Simulation summary

At the rev-vdW-DF2 level, the band of the O-H stretch of weakly hydrogen-bonded OH bonded to Si (the higher in wavenumber of 2 such; 2 modes per cell) at the reacting site before the step O-H* + RuCp2 → O-Ru(C5H5)* + CpH on α-cristobalite SiO2(101) slab bearing 4.9 single silanols (≡Si-OH) per square nanometer of surface (in-plane cell area of 1.6 nm²) shows an average bond length for the stretching mode of 0.976 angstrom.